First-principles data

[PBEsol+D3(BJ)] C6H17PN2O5 (space group P-1): computed E_gap = 4.89 eV
[r²SCAN+rVV10] Mg3FeLu4 (space group P4/mmm): D(E) averaged from about 0.2 eV below to about 0.2 eV above EF = 0.498 states/eV per atom